crystal & space group & system & method & remark & result \\
\hline
an extra Ag atom in amorphous HfSiO4 & - & charge 0, mean over cells' lowest sites & PBEsol on r2SCAN geometries & not checked against measurements; a learned potential made the glass; an electronic state is unsure & solution energy (against bulk Ag) 2.35 eV; solution energy (against a free Ag atom) -0.74 eV \\
dititanium nitride & P42/mnm & Y_Ti center & RPBE on r2SCAN geometries & not checked against measurements & solution energy (against bulk Y and bulk Ti) 1.86 eV \\
TiSi2 & Cmcm & interstitial Mo & RPBE on r2SCAN geometries & not checked against measurements & solution energy (against bulk Mo) 3.33 eV \\
additional platinum atom in the amorphous Si3N4 matrix & - & charge state -1, E_F at midgap, averaged over the lowest-energy site of each cell & PBEsol on r2SCAN geometries & not checked against measurements; a learned potential made the glass; the guest binds to a flaw of the glass in some cells; charge or spin leaves the guest in some cells; the glass settled further in some cells & solution energy (against bulk Pt) 1.99 eV; solution energy (against a free Pt atom) -4.42 eV \\
nickel disilicide & Fm-3m & Re_Ni center, chemical potentials bounded by the elemental phases or spontaneous vacancy formation, competing compounds not considered & optB86b-vdW on r2SCAN geometries & not checked against measurements & solution energy (Ni-rich, Re from bulk Re) 0.74 eV; solution energy (Si-rich, Re from bulk Re) -0.24 eV \\
iridium dioxide & P42/mnm & B_i center, ground-state site, B–O coordination number 4, boron uptake from B2H6 with H2 evolution & PBEsol on rescaled r2SCAN geometries & not checked against measurements & solution energy (without zero-point energy) 0.08 eV; solution energy (with zero-point energy from r2SCAN) -0.21 eV \\
NiSi & Pnma & I trapped at a vacancy of Ni, I next to 5 Ni and 4 Si, one Si atom moved from its own site to a site of Ni, including the vacancy's formation, I taken from HI with release of H2, removed Ni referred to the pure element & RPBE on rescaled r2SCAN geometries & not checked against measurements & solution energy (without zero-point energy) 6.45 eV; solution energy (with zero-point energy from r2SCAN) 6.48 eV \\
interstitial Ge in a-C:H (36 at.% H) & - & q = 0, average of the lowest-energy sites of the cells & r²SCAN & not checked against measurements; the glass is a bond-switching model; the glass settled further in some cells & solution energy (against bulk Ge) 1.95 eV; solution energy (against a free Ge atom) -1.92 eV \\
additional hafnium atom in the amorphous Cu50Zr50 matrix & - & inserted into the largest voids, then relaxed, average over sites & RPBE on r2SCAN geometries & not checked against measurements; a learned potential made the glass & solution energy (against bulk Hf) 0.74 eV \\
trimolybdenum silicide & Pm-3n & Cu_i center & optB86b-vdW on r2SCAN geometries & not checked against measurements & solution energy (against bulk Cu) 5.80 eV \\
additional tin atom in the amorphous ZrO2 matrix & - & charge state +3, E_F at midgap, averaged over the lowest-energy site of each cell & PBEsol on r2SCAN geometries & not checked against measurements; a learned potential made the glass & solution energy (against bulk Sn) 0.31 eV; solution energy (against a free Sn atom) -3.26 eV \\
niobium metal & Im-3m & Zn_i center & PBEsol on r2SCAN geometries & not checked against measurements & solution energy (against bulk Zn) 3.18 eV \\
Os & P63/mmc & Ni on Os's site & optB86b-vdW on r2SCAN geometries & not checked against measurements & solution energy (against bulk Ni) 0.64 eV \\
tantalum disilicide & P6222 & K_Si center, chemical potentials bounded by the elemental phases or spontaneous vacancy formation, competing compounds not considered & RPBE on r2SCAN geometries & not checked against measurements & solution energy (Ta-rich, K from bulk K) 6.02 eV; solution energy (Si-rich, K from bulk K) 6.68 eV \\
RuTi & Pm-3m & Mg_Ti center & PBEsol on r2SCAN geometries & not checked against measurements; may not be converged with the cell's size & solution energy (against bulk Mg and bulk Ti) 1.01 eV \\
additional niobium atom in the amorphous WSi2 matrix & - & inserted into the largest voids, then relaxed, average over sites & RPBE on r2SCAN geometries & not checked against measurements; a learned potential made the glass & solution energy (against bulk Nb) -0.80 eV \\
niobium(IV) carbide & Fm-3m & Zn_Nb center, chemical potentials bounded by the elemental phases or spontaneous vacancy formation, competing compounds not considered & r²SCAN & not checked against measurements & solution energy (Nb-rich, Zn from bulk Zn) 2.50 eV; solution energy (C-rich, Zn from bulk Zn) 2.44 eV \\
an extra Co atom in amorphous GeS2 & - & charge -1, Fermi level at mid-gap, mean over cells' lowest sites & r²SCAN & not checked against measurements; a learned potential made the glass; the guest binds to a flaw of the glass in some cells & solution energy (against bulk Co) -0.16 eV; solution energy (against a free Co atom) -4.78 eV \\
niobium disilicide & P6222 & Cd_Si center, chemical potentials bounded by the elemental phases or spontaneous vacancy formation, competing compounds not considered & optB86b-vdW on r2SCAN geometries & not checked against measurements & solution energy (Nb-rich, Cd from bulk Cd) 1.26 eV; solution energy (Si-rich, Cd from bulk Cd) 2.06 eV \\
purple gold & Fm-3m & Bi_Au center, chemical potentials bounded by the elemental phases or spontaneous vacancy formation, competing compounds not considered & PBEsol on r2SCAN geometries & not checked against measurements & solution energy (Au-rich, Bi from bulk Bi) 2.75 eV; solution energy (Al-rich, Bi from bulk Bi) 1.39 eV \\
a-GeSe2 & - & one N2 molecule, most stable site in a single supercell, center 3.3 Å from the nearest unperturbed host atom, shortest guest–host distance d(N–Se) = 3.42 Å & r2SCAN+rVV10 & not checked against measurements; a learned potential made the glass & solution energy (from the free gas, negative if bound) -0.20 eV; zero-point correction to the solution energy 0.03 eV \\
moly disilicide & I4/mmm & P_i center, most favorable position, P surrounded by 4 Si and 4 Mo atoms, supplied by PH3 decomposition with H2 evolution & r²SCAN & not checked against measurements & solution energy (without zero-point energy) 5.72 eV; solution energy (with zero-point energy) 5.56 eV \\
an extra La atom in hydrogenated amorphous silicon carbonitride (SiCN:H) with 21% H & - & charge +1, Fermi level at mid-gap, mean over cells' lowest sites & r²SCAN & not checked against measurements; the glass is a bond-switching model; the guest binds to a flaw of the glass in some cells; the glass settled further in some cells & solution energy (against bulk La) -3.96 eV; solution energy (against a free La atom) -7.89 eV \\
zirconium boride & P6/mmm & Ag_Zr center & RPBE on r2SCAN geometries & not checked against measurements; may not be converged with the cell's size & solution energy (against bulk Ag and bulk Zr) 5.72 eV \\
zirconium disilicide & Cmcm & bound P–vacancy pair, with the vacancy on the Si site,, energetically preferred Si site, 2 Si and 6 Zr around P, vacancy creation energy counted, P supplied by P2 gas, removed Si transferred to its elemental reservoir & PBEsol on rescaled r2SCAN geometries & not checked against measurements & solution energy (without zero-point energy) -1.16 eV; solution energy (with zero-point energy from r2SCAN) -1.13 eV \\
niobium subnitride & P-31m & Ge_N center, lowest-energy inequivalent site & RPBE on r2SCAN geometries & not checked against measurements & solution energy (against bulk Ge and N2) 4.87 eV \\
dinickel silicide & Pnma & Mg_Ni center, most favorable crystallographically distinct site, rich conditions limited only by the pure elements or spontaneous vacancies, no other intermetallics or compounds included & optB86b-vdW on r2SCAN geometries & not checked against measurements & solution energy (Ni-rich, Mg from bulk Mg) 1.15 eV; solution energy (Si-rich, Mg from bulk Mg) 0.34 eV \\
palladium interstitial in hydrogenated SiCN glass, 39 at.% hydrogen & - & charge state -1, E_F at midgap, averaged over the lowest-energy site of each cell & DD-PBE0 on r2SCAN geometries & not checked against measurements; the glass is a bond-switching model & solution energy (against a free Pd atom) -0.81 eV \\
tantalum monocarbide & Fm-3m & Pd_C center, chemical potentials bounded by the elemental phases or spontaneous vacancy formation, competing compounds not considered & optB86b-vdW on r2SCAN geometries & not checked against measurements & solution energy (Ta-rich, Pd from bulk Pd) 3.31 eV; solution energy (C-rich, Pd from bulk Pd) 3.91 eV \\
additional ruthenium atom in the amorphous Y2O3 matrix & - & charge state +4, E_F at midgap, averaged over the lowest-energy site of each cell & DD-PBE0 on r2SCAN geometries & not checked against measurements; a learned potential made the glass; the glass settled further in some cells & solution energy (against a free Ru atom) -2.30 eV \\
molybdenum mononitride & Pnma & In_Mo center & r²SCAN & not checked against measurements; the perfect host can distort, which makes this less sure & solution energy (against bulk In and bulk Mo) 3.21 eV \\
Ru2Al3 & I4/mmm & Ge on Ru's site & optB86b-vdW on r2SCAN geometries & not checked against measurements & solution energy (against bulk Ge and bulk Ru) 2.24 eV \\